formula  space group  system  theory  remark  result
β-phase Ga₂O₃(-201) with an amorphous SiO₂ overlayer  -  mean line of the regular Si atoms inside the amorphous SiO2 in a stack  PBEsol on HSE06 geometries  one small model of the interface; the frozen core made Si's shifts 12% too large in test molecules  σ of the initial-state Si 2p core-level shifts over atoms 0.14 eV
free pair of neutral yttrium and bismuth atoms  -  lowest electronic state found, spin-unrestricted  scalar-relativistic PBE0  unlike r2SCAN's  excess of α over β electrons at an interatomic distance of 0.4 Å 4
Cl-passivated Ge(001)-(2×1)  -  reaction GeH4(g) + Cl* → H* + GeH3Cl(g) (exchange with a surface group; the two bonds swap partners) at a surface Ge atom, 2.56 nm² cell  transition-state theory on HSE06-D3(BJ)//r2SCAN+rVV10  not checked against measurements  log10 r (r in s⁻¹ per free site), from the gas phase at 1 Torr and 300 °C -6.6; log10 r (r in s⁻¹ per free site), from the gas phase at 1 Torr and 400 °C -5.1; log10 r (r in s⁻¹ per free site), from the gas phase at 1 Torr and 500 °C -4.0; log10 k (s⁻¹) for barrier crossing from the adsorbed state, 300 °C 1.2
gaseous HfCpBr⁻  -  doublet, anion of: bromo(cyclopentadienyl)hafnium  PBE0-D3(BJ)//ωB97X-D3(BJ)  -  ΔEel(doublet → quartet) 0.08 eV
CH₃CH₂CH₃ on the Si-terminated (110) surface of Mo₅Si₃  -  -  r2SCAN+rVV10//rev-vdW-DF2  the same calculation in rev-vdW-DF2 missed its lab check  chemisorption or physisorption energy (negative if bound) -0.35 eV; formation energy with CH₄(g) and H₂(g) as reference states 1.16 eV
NH₃* → NH₂* + H* on Mo(110) already carrying 1.7 × 10¹⁴ C₆H₆/cm²  -  1.75 nm² cell  harmonic transition-state theory on r2SCAN+rVV10//rev-vdW-DF2  the same calculation in rev-vdW-DF2 missed its lab check on clean surfaces' barriers; any barrier to entering the layer is left out  log10 of the reactive sticking probability at 300 °C, assuming no blocking by the layer -0.3
bimolecular step Ti(N(CH₃)₂)2Cl₂(ad) + Al(CH₃)₃(ad) → Ti(N(CH₃)₂)2Cl(ad) + Al(CH₃)₃Cl(ad) on the Al-terminated Al₃Ti(110) slab  -  -  harmonic transition-state theory on rev-vdW-DF2  this method missed its lab check on barriers; only an estimate, as no saddle converged  log10 of the site-normalized forward rate constant in s⁻¹ at unit coverages, 200 °C 7.6; log10 of the site-normalized forward rate constant in s⁻¹ at unit coverages, 300 °C 9.2; log10 of the site-normalized forward rate constant in s⁻¹ at unit coverages, 400 °C 10.2; log10 kb (s⁻¹ per site, unit coverages) at 300 °C 10.2
InGaZnO₄ (amorphous)  -  Zn atom (bonded to 5 O; to 4 O without the defect; 3.75 Å from the defect) at an O vacancy holding one H (charge +1; as H on metal; the missing O was bonded to 2 In and 2 Zn; nearest metals In at 2.0 Å, Zn at 2.2 Å, Zn at 2.2 Å, In at 2.6 Å and Zn at 3.2 Å)  r2SCAN  such values missed their lab check; a learned potential made the glass  C_Q (e²qQ/h) of ⁶⁷Zn 21.7 MHz; EFG asymmetry parameter η 0.14
diamond cubic Si  Fd-3m  interstitial C next to interstitial C, charge -1, C2h symmetry, local vibrational mode: the 3rd highest of 5  r2SCAN  -  ¹²C→¹³C isotope shift of the harmonic frequency with both defect C atoms substituted -21.6 cm^-1; ²⁸Si→³⁰Si isotope shift of the harmonic frequency for one Si atom 1.79 Å from the defect's C -4.7 cm^-1
uncovered (111) face of iridium  -  surface Ir atom (bonded to 9 Ir, and to C of the adsorbate; 0.2 Å above the adsorbate-free surface's top heavy atom) beside reacted HCHO (split into CHO (on Ir) and H (on Ir)), coverage 0.98 per nm²  RPBE ΔSCF on r2SCAN+rVV10 geometries  other products may be lower  EB(Ir 4f7/2) (EF = 0, calibrated to one experimental line) 60.67 eV; Ir 4f7/2 core-level shift with respect to the substrate line -0.14 eV
amorphous phase of In-Ga-Zn-O with 3:1:2 cation stoichiometry  -  O atom (bonded to 3 In; 3.37 Å from the defect) at interstitial H (charge -1; as a hydroxyl; nearest metals Zn at 2.4 Å, Zn at 2.4 Å, Zn at 2.5 Å, In at 2.8 Å and In at 2.9 Å)  r2SCAN  such values missed their lab check; a learned potential made the glass; metals trap two of the electrons, and in HSE06 such forms are almost never as stable as charge +1  ¹⁷O C_Q 4.51 MHz; EFG asymmetry parameter η 0.28
ligand dissociation step AlH(acac)(ad) → AlH(ad) + acac(ad) on the Al/Co-terminated (110) face of CoAl  -  acac: acetylacetonate  harmonic transition-state theory on r2SCAN+rVV10//rev-vdW-DF2  the same calculation in rev-vdW-DF2 missed its lab check on barriers; a much lower path may exist; an earlier saddle may be higher; the slab's lower magnetic state isn't used  log₁₀ of the forward rate constant kf (s⁻¹) at 200 °C -9.0; log₁₀ of the forward rate constant kf (s⁻¹) at 300 °C -5.4; log₁₀ of the forward rate constant kf (s⁻¹) at 400 °C -2.8; log10 kb (s⁻¹ per site, unit coverages) at 300 °C 4.8
the gas-phase reaction W(NEt2)5 → WH(NEt2)4 + EtN=CHMe  -  -  PBE0-D3(BJ)  -  absolute value of the TS imaginary frequency 523 cm^-1; internuclear distance of the partially broken C-H bond in the activated complex 1.790 angstrom; internuclear distance of the partially broken W-N bond in the activated complex 2.272 angstrom; W···H separation in the TS structure for the nascent bond 1.881 angstrom
V₂B₃  #63  -  RPBE  not checked against measurements  electron-phonon coupling strength λ 0.284; transport electron-phonon coupling constant λtr along a 0.294; electron–phonon transport coupling parameter λtr for current along b 0.296; transport electron-phonon coupling constant λtr along c 0.300; ω_log 40.6 meV
gaseous SiMe(NMe2)2  -  name: bis(dimethylamido)(methyl)silicon  r2SCAN-D4//ωB97X-D3(BJ)  not checked against measurements  vertical ionization energy 6.31 eV; adiabatic ionization energy 5.23 eV; vertical first electron affinity 0.04 eV; EA_adiab 0.78 eV; vertical electron detachment energy of the anion 1.34 eV
monoclinic HfO₂  #14  pair made of an O interstitial and interstitial H, charge -1, C1 symmetry, local vibrational mode: the 2nd highest of 3, a bend or wag of H across its bond to O  RPBE at r2SCAN's lattice  -  harmonic frequency 994 cm^-1